Simulation summary

When a (100) film of TiCoPtGa (about 10 Å thick, with In for the outermost Ga) is calculated with hybrid DFT (HSE06), the calculated VBM–CBM gap is 0.00 eV.
We ran DFT-PBEsol on the (100) surface of ZnInNO [Pca21] (14.7 Å film) and found that its CBM depth below vacuum is 5.10 eV.
We ran r2SCAN+SOC on CaPt₄Al₆ [P-6m2] and found that its average DOS within approximately ±0.4 eV of the Fermi level is 0.354 states/eV per atom.
When Cu₈Li₃Zn₃ [C2/m] is calculated with DFT (r2SCAN), the ΔEf is -0.08 eV/atom.
We ran PET-OMat-S (machine-learned potential) on TiMnRuAl [F-43m] and found that its arithmetic mean of the Voigt and Reuss shear moduli is 89.60 GPa, its polycrystalline Young's modulus (Hill) is 230.2 GPa, its elastic stiffness constant C11 is 264.0 GPa, its elastic stiffness constant C12 is 135.6 GPa, its elastic stiffness constant C44 is 112.0 GPa and its VRH Poisson's ratio is 0.285.
We ran DFT (r2SCAN) on substitutional nickel on the copper site (Ni_Cu) in NiAs-type SnCu (1 in every 16 substituted) and found that its energy of substitution is -0.54 eV.
We ran DFT (r2SCAN) on Pb3Se2Te [C2/m] and found that its cell volume per atom is 31.3 Å³ per atom.
We ran GAM on Ga2AlB2As5 [R3m] and found that its calculated direct gap Eg,dir is 0.318 eV.